Simulation summary

VHfTaC$_{3}$(100) surface [I4mm], slab thickness = 4.7 Å by hybrid DFT (HSE06) -> E$_{vac}$ − E$_{F}$ 3.96 eV
PdNb$_{2}$Te$_{6}$, Ir atom occupying a Nb lattice site in a sheet, 1 of 6 replaced by DFT (r2SCAN) (remark: doubtful) -> E$_{vac}$ − E$_{F}$ 4.72 eV
TaSn [P213], (001) surface, 8.1 Å film by hybrid DFT (HSE06) -> E$_{vac}$ − E$_{F}$ 4.20 eV
CsCl-type USb(110) surface, slab thickness = 10.4 Å by hybrid DFT (HSE06) -> E$_{vac}$ − E$_{F}$ 3.99 eV
Ba$_{2}$CuZn(11$\bar{2}$0) surface [R3m], slab thickness = 6.7 Å by hybrid DFT (HSE06) -> E$_{vac}$ − E$_{F}$ 2.43 eV
CoCr$_{2}$Te$_{4}$(001) surface [C2/m], slab thickness = 11.6 Å by HSE12 -> E$_{vac}$ − E$_{F}$ 5.08 eV
Ti$_{5}$Cu(100) surface [Cmmm], slab thickness = 6.0 Å by DFT (r2SCAN) -> E$_{vac}$ − E$_{F}$ 3.86 eV
BaPdCuGa2 [P4/nmm], (110) surface, 6.5 Å film by DFT-PBEsol -> E$_{vac}$ − E$_{F}$ 3.15 eV
Hf4IrAu [P4/mmm], (110) surface, 6.8 Å film by MS1 -> E$_{vac}$ − E$_{F}$ 3.83 eV
La5FeAg2 [Pbam], (100) surface, 9.1 Å film by DFT-PBEsol -> E$_{vac}$ − E$_{F}$ 2.79 eV
Sr$_{4}$Zn(101) surface [I4/m], slab thickness = 7.5 Å by BEEF-vdW -> E$_{vac}$ − E$_{F}$ 2.64 eV
PtBi2 [Pnnm], (100) surface, 11.2 Å film by r2SCAN+SOC -> E$_{vac}$ − E$_{F}$ 4.29 eV
CaMg$_{5}$Cu$_{2}$(010) surface [Immm], slab thickness = 4.1 Å by DFT (r2SCAN) -> E$_{vac}$ − E$_{F}$ 3.17 eV
KCoCl$_{3}$, (10$\bar{1}$0) slab, around 12 Å in thickness, indices relative to the ordered structure's axes, outermost K exchanged for Cs by SOGGA -> E$_{vac}$ − E$_{F}$ 4.10 eV
Pt$_{2}$NiAl$_{4}$(10$\bar{1}$0) surface [R$\bar{3}$m], slab thickness = 3.6 Å by r2SCAN+rVV10 -> E$_{vac}$ − E$_{F}$ 4.21 eV
La8AgCu2 [C2/m], (110) surface, 9.9 Å film by N12 -> E$_{vac}$ − E$_{F}$ 2.35 eV
Y3Pd3Ag2 [P63/mcm], (10-11) surface, 8.8 Å film by DFT-PBEsol -> E$_{vac}$ − E$_{F}$ 3.62 eV
Ba$_{2}$Pd$_{6}$CuP(11$\bar{2}$0) surface [R$\bar{3}$m], slab thickness = 10.2 Å by DFT-PBEsol -> E$_{vac}$ − E$_{F}$ 3.80 eV
CaMgIn [P-62m], (10-10) surface, 6.9 Å film by hybrid DFT (HSE06) -> E$_{vac}$ − E$_{F}$ 2.93 eV
Rh$_{3}$CoGa$_{4}$(110) surface [P4/mmm], slab thickness = 10.5 Å by hybrid DFT (HSE06) (remark: doubtful: the k-mesh, or the interpolation on it, may be too coarse) -> E$_{vac}$ − E$_{F}$ 4.71 eV
SrNiCu2Ga4 [R-3m], (10-10) surface, 4.7 Å film by DFT (r2SCAN) -> E$_{vac}$ − E$_{F}$ 3.76 eV
RuCoNi(100) surface [C2/m], slab thickness = 15.7 Å by DFT (r2SCAN) -> E$_{vac}$ − E$_{F}$ 4.53 eV
HfZrVS$_{6}$ [Cm], 2D sheet, 2-layer by DFT (LDA) -> E$_{vac}$ − E$_{F}$ 5.98 eV
Hf$_{3}$Nb$_{2}$C$_{3}$N$_{2}$(110) surface [I4/mmm], slab thickness = 9.0 Å by DFT (LDA) -> E$_{vac}$ − E$_{F}$ 3.20 eV